crystal	symmetry	method	result	expt.
PdCoSi	P6̄2m	r2SCAN	density 8.46 g/cm³; energy above competing phases 79 meV/atom; cohesive energy 4.92 eV/atom; states at Fermi level 0.46 per eV per atom	-
V2WO7	Cm	r²SCAN+U	density 5.33 g/cm³; energy above competing phases 35 meV/atom	V2WO7 (monoclinic, C2): density 5.41 g/cm³ (directly measured, not X-ray)